Calculated properties

According to PBEsol, In4GeS3 in I4/mmm has a formation energy per atom of -0.36 eV/atom.

At the PBEsol level, In3CuLu4 in P4/mmm (+2.4% biaxial strain parallel to (001)) (remark: doubtful) shows an electronic DOS in a window of about ±0.2 eV centered on the Fermi energy of 0.671 states/eV per atom and an E(ε) − E(0) of 5.748 meV atom⁻¹.

At the HSE06 level, Bi2CaO6 in P-31m (-1% biaxial strain parallel to (10-10)) shows a volume per atom of 14.6 Å³ per atom.

At the r2SCAN+rVV10 level, Nb2TaSi6 in I2_12_12_1 (I212121-type order, 67% pairs of dissimilar atoms) shows a formation energy per atom of -0.54 eV/atom.